Computed values

W2MoSiC4 [P3m1], -2% biaxial strain in the (0001) plane | PBEsol | average volume per atom 11.6 Å³/atom